1. non-crystalline InGaZnO4, Zn atom (neighbours O at 2.08, 2.13, 2.15 and 2.15 Å; H at 1.58 Å; nearest metal Zn at 2.73 Å; 1.58 Å from the defect) at an O vacancy holding one H (charge -1; as H on metal; the missing O was bonded to 1 In and 3 Zn; nearest metals In at 1.4 Å, Zn at 2.2 Å, Zn at 2.4 Å, Zn at 3.0 Å and In at 3.2 Å): LAK on r²SCAN geometries (remark: such values missed their lab check; a learned potential made the glass; metals trap two of the electrons, and in HSE06 such forms are almost never as stable as charge +1; includes a lasting rearrangement of the glass) quadrupole coupling C_Q of ⁶⁷Zn -24.1 MHz, field-gradient asymmetry η 0.82